{"compound": "wurtzite AlN", "space_group": "P63mc", "system": "Hf on Al's site, net spin 1 μB at charge 0 and 2 μB at charge -1", "method": "r2SCAN", "remark": "the spin is unsure; such barriers missed their lab check, and real ones can be far lower", "classical electron-capture energy barrier from the crossing of the configuration-coordinate curves, initial charge 0 [eV]": 0.22, "activation barrier for capture of an electron at charge 0, Marcus model [eV]": 0.21}
{"compound": "HfO2", "space_group": "Pca21", "system": "W on Hf's site, net spin 1 μB at charge -5 and 0 μB at charge -6", "method": "r2SCAN", "remark": "one charge is never the lowest (negative U); the same atoms are lower as another defect; an unsure charge correction; one charge would lose its carrier to a band; such barriers missed their lab check, and real ones can be far lower", "classical electron-capture energy barrier from the crossing of the configuration-coordinate curves, initial charge -5 [eV]": 0.42, "activation barrier for capture of an electron at charge -5, Marcus model [eV]": 0.28}
{"compound": "monoclinic gallium(III) oxide", "system": "substitutional Al impurity at the Ga site neighboring an O vacancy, 3 Ga around the O site (mean 1.91 Å) and 6 O around the Ga site (mean 2.00 Å), M = 1 μ_B for charge +1, 0 μ_B for charge 0, charge 0 in its metastable form", "method": "HISS", "remark": "one charge is never the lowest (negative U); the pair isn't bound at some charges; one vibration describes it poorly; the host also self-traps holes; such barriers missed their lab check, and real ones can be far lower", "classical hole-capture energy barrier from the crossing of the configuration-coordinate curves, initial charge 0 [eV]": 0.42, "non-radiative hole-capture barrier by Marcus theory, starting from charge state 0 [eV]": 0.39}
{"compound": "4H-silicon carbide", "system": "substitutional vanadium impurity at the Si site neighboring a C vacancy, at h-C and h-Si lattice sites, total magnetization 1 μB for q = 0 and 0 μB for q = -1", "method": "HISS", "remark": "the spin is unsure; the carrier changes its orbital on the way; such barriers missed their lab check, and real ones can be far lower", "classical electron-capture energy barrier from the crossing of the configuration-coordinate curves, initial charge 0 [eV]": 0.43, "activation barrier for capture of an electron at charge 0, Marcus model [eV]": 0.43, "non-radiative hole-capture barrier by Marcus theory, starting from charge state -1 [eV]": 0.98}
{"compound": "rutile TiO2", "space_group": "P42/mnm", "system": "Hg on Ti's site, net spin 1 μB at charge -1 and 0 μB at charge -2", "method": "DD-r²SCAN", "remark": "one charge is never the lowest (negative U); depends on the cell's size; such barriers missed their lab check, and real ones can be far lower", "classical electron-capture energy barrier from the crossing of the configuration-coordinate curves, initial charge -1 [eV]": 0.90, "activation barrier for capture of an electron at charge -1, Marcus model [eV]": 0.92}
{"compound": "β-silicon nitride", "system": "substitutional C impurity at the Si site neighboring a substitutional Hf impurity at the Si site, total spin moment of 0 μB in the -2 charge state and 1 μB in the -3 charge state", "method": "DD-r²SCAN", "remark": "it has rearranged away from the named sites; from an extrapolated curve; such barriers missed their lab check, and real ones can be far lower", "classical electron-capture energy barrier from the crossing of the configuration-coordinate curves, initial charge -2 [eV]": 0.26}
{"compound": "diamond cubic silicon", "space_group": "Fd-3m, no. 227", "system": "substitutional Ge neighboring Cl at an interstitial site, total spin moment of 0 μB in the +1 charge state and 1 μB in the 0 charge state", "method": "r2SCAN", "remark": "the pair isn't bound at some charges; depends on the cell's size; from an extrapolated curve; such barriers missed their lab check, and real ones can be far lower", "classical electron-capture energy barrier from the crossing of the configuration-coordinate curves, initial charge +1 [eV]": 0.01}
{"compound": "alpha-gallium(III) nitride", "system": "Ga vacancy, N↑ − N↓ equivalent to 0 μB at q = +1 and 1 μB at q = 0, higher-lying local minimum at q = 0", "method": "DD-r²SCAN", "remark": "the spin is unsure; may be a broken-symmetry spin state; the carrier's state changes on the way, so the curve is extrapolated; the carrier changes its orbital on the way; from an extrapolated curve; such barriers missed their lab check, and real ones can be far lower", "classical electron-capture energy barrier from the crossing of the configuration-coordinate curves, initial charge +1 [eV]": 1.89}